We ran Boltzmann equation in r2SCAN on BaAlBO3F2 in P-62c, no. 190 and found that its off-diagonal share of κ_lat at 300 K with the r2SCAN meta-GGA is 7.20 %, its lattice thermal conductivity anisotropy ratio κ_max/κ_min at 300 K (BTE, r2SCAN) is 1.16, its minimum over directions of the lattice thermal conductivity κ_l at 300 K from r2SCAN Boltzmann transport is 2.74 W/(m K), its average frequency-normalised phonon broadening at 300 K at the r2SCAN level is 2.2 % and its orientation-averaged phonon thermal conductivity at 300 K from r²SCAN Boltzmann transport calculations is 3.02 W/(m K).

We ran Boltzmann equation in r2SCAN on AlCd2AgS4 in I-42m, no. 121 and found that its off-diagonal share of κ_lat at 300 K with the r2SCAN meta-GGA is 4.03 %, its lattice thermal conductivity anisotropy ratio κ_max/κ_min at 300 K (BTE, r2SCAN) is 1.08, its minimum over directions of the lattice thermal conductivity κ_l at 300 K from r2SCAN Boltzmann transport is 2.11 W/(m K), its average frequency-normalised phonon broadening at 300 K at the r2SCAN level is 2.5 % and its orientation-averaged phonon thermal conductivity at 300 K from r²SCAN Boltzmann transport calculations is 2.23 W/(m K).

We ran Boltzmann equation in r2SCAN on SrMgH4 in Cmc21 and found that its off-diagonal share of κ_lat at 300 K with the r2SCAN meta-GGA is 8.32 %, its lattice thermal conductivity anisotropy ratio κ_max/κ_min at 300 K (BTE, r2SCAN) is 2.77, its minimum over directions of the lattice thermal conductivity κ_l at 300 K from r2SCAN Boltzmann transport is 1.92 W/(m K), its average frequency-normalised phonon broadening at 300 K at the r2SCAN level is 6.7 % and its orientation-averaged phonon thermal conductivity at 300 K from r²SCAN Boltzmann transport calculations is 3.36 W/(m K).

When ordered Sc0.25Al0.75N in Cm, no. 8 is calculated with Boltzmann equation in r2SCAN, the off-diagonal share of κ_lat at 300 K with the r2SCAN meta-GGA is 0.15 %, the lattice thermal conductivity anisotropy ratio κ_max/κ_min at 300 K (BTE, r2SCAN) is 1.54, the minimum over directions of the lattice thermal conductivity κ_l at 300 K from r2SCAN Boltzmann transport is 70.09 W/(m K), the average frequency-normalised phonon broadening at 300 K at the r2SCAN level is 0.3 % and the orientation-averaged phonon thermal conductivity at 300 K from r²SCAN Boltzmann transport calculations is 84.65 W/(m K).

When GdVO4 in I41/a is calculated with Boltzmann equation in r2SCAN, the off-diagonal share of κ_lat at 300 K with the r2SCAN meta-GGA is 5.04 % and the average frequency-normalised phonon broadening at 300 K at the r2SCAN level is 1.7 %.

When Zn2Na2O3 in P4_32_12, no. 96 is calculated with Boltzmann equation in r2SCAN, the off-diagonal share of κ_lat at 300 K with the r2SCAN meta-GGA is 17 %, the lattice thermal conductivity anisotropy ratio κ_max/κ_min at 300 K (BTE, r2SCAN) is 1.03, the minimum over directions of the lattice thermal conductivity κ_l at 300 K from r2SCAN Boltzmann transport is 3.57 W/(m K), the average frequency-normalised phonon broadening at 300 K at the r2SCAN level is 3.5 % and the orientation-averaged phonon thermal conductivity at 300 K from r²SCAN Boltzmann transport calculations is 3.65 W/(m K).

When Ti2BaO5 in C2, no. 5 is calculated with Boltzmann equation in r2SCAN, the off-diagonal share of κ_lat at 300 K with the r2SCAN meta-GGA is 25.79 %, the lattice thermal conductivity anisotropy ratio κ_max/κ_min at 300 K (BTE, r2SCAN) is 1.33, the minimum over directions of the lattice thermal conductivity κ_l at 300 K from r2SCAN Boltzmann transport is 2.32 W/(m K), the average frequency-normalised phonon broadening at 300 K at the r2SCAN level is 3.7 % and the orientation-averaged phonon thermal conductivity at 300 K from r²SCAN Boltzmann transport calculations is 2.73 W/(m K). As measured, it has a thermal conductivity of 0.0302 W/(cm K), or 3.02 W/(m K) (328.3 K).

We ran Boltzmann equation in r2SCAN on MgTa2O6 in P42/mnm and found that its off-diagonal share of κ_lat at 300 K with the r2SCAN meta-GGA is 8.04 %, its average frequency-normalised phonon broadening at 300 K at the r2SCAN level is 3.1 % and its orientation-averaged phonon thermal conductivity at 300 K from r²SCAN Boltzmann transport calculations is 6.78 W/(m K).

We ran Boltzmann equation in r2SCAN on ZnLa2BaO5 in I4/mcm, no. 140 and found that its off-diagonal share of κ_lat at 300 K with the r2SCAN meta-GGA is 18.79 %, its lattice thermal conductivity anisotropy ratio κ_max/κ_min at 300 K (BTE, r2SCAN) is 1.17, its minimum over directions of the lattice thermal conductivity κ_l at 300 K from r2SCAN Boltzmann transport is 2.38 W/(m K), its average frequency-normalised phonon broadening at 300 K at the r2SCAN level is 3.5 % and its orientation-averaged phonon thermal conductivity at 300 K from r²SCAN Boltzmann transport calculations is 2.52 W/(m K).

We ran Boltzmann equation in r2SCAN on In2Ag2SeS3 in C2, no. 5 and found that its off-diagonal share of κ_lat at 300 K with the r2SCAN meta-GGA is 12.69 %, its lattice thermal conductivity anisotropy ratio κ_max/κ_min at 300 K (BTE, r2SCAN) is 1.43, its minimum over directions of the lattice thermal conductivity κ_l at 300 K from r2SCAN Boltzmann transport is 0.69 W/(m K), its average frequency-normalised phonon broadening at 300 K at the r2SCAN level is 4.0 % and its orientation-averaged phonon thermal conductivity at 300 K from r²SCAN Boltzmann transport calculations is 0.81 W/(m K).

When CoAgCa2N2 in Pmmm, no. 47 is calculated with Boltzmann equation in r2SCAN, the off-diagonal share of κ_lat at 300 K with the r2SCAN meta-GGA is 4.10 % and the average frequency-normalised phonon broadening at 300 K at the r2SCAN level is 3.4 %.

We ran Boltzmann equation in r2SCAN on V2CaO6 in C2/m, no. 12 and found that its off-diagonal share of κ_lat at 300 K with the r2SCAN meta-GGA is 10.81 %, its lattice thermal conductivity anisotropy ratio κ_max/κ_min at 300 K (BTE, r2SCAN) is 3.68, its minimum over directions of the lattice thermal conductivity κ_l at 300 K from r2SCAN Boltzmann transport is 1.87 W/(m K), its average frequency-normalised phonon broadening at 300 K at the r2SCAN level is 3.8 % and its orientation-averaged phonon thermal conductivity at 300 K from r²SCAN Boltzmann transport calculations is 4.06 W/(m K).